Simulation summary

crystal & symmetry & system & method & remark & highest Γ-point phonon frequency [cm^-1] \\
\hline
In5As4Sb & I-4m2 & - & DFT (r2SCAN) & without LO-TO splitting & 221 \\
Hf$_2$Sn$_3$S$_{10}$ & #164 & - & r2SCAN+D3(BJ) & without LO-TO splitting & 366 \\
In$_2$AlP$_2$As & #156 & - & PET-OMat-S (machine-learned potential) & without LO-TO splitting & 413 \\
strontium metatantalate & #12 & strained +3.6% in shear between [100] and [010] & DFT (r2SCAN) & without LO-TO splitting & 859 \\